Computed values

- In2Ga4PSb5 (P3m1), Sn atom occupying a Sb lattice site (site 1 of 5), sublattice concentration 1/20: HISS (remark: doubtful) M_tot per cell 0.500 Bohr magnetons, largest atomic spin magnetic moment 0.025 Bohr magnetons
- CsK2ScP2O8 (P-3m1), Sr atom occupying a K lattice site, sublattice concentration 1/4: DD-r2SCANH (remark: doubtful) M_tot per cell 1 Bohr magnetons
- RbMgSbBr6 (P312), Te substituting for Br, 16.7% Te: SCAN (remark: doubtful: the moment doesn't fit the electron count, so bands are partly filled on this k-mesh) M_tot per cell 0.500 Bohr magnetons, largest atomic spin magnetic moment 0.206 Bohr magnetons
- FeSbSe (P21/c), Co atom occupying a Fe lattice site, sublattice concentration 1/12: r²SCAN (remark: doubtful) M_tot per cell 1 Bohr magnetons, largest atomic spin magnetic moment 1.281 Bohr magnetons